Calculated properties

Sn₃Hf₂S₄Se₆ (P3m1) by GW (G0W0@r²SCAN) => computed lowest direct band-gap energy E_dir 1.851 eV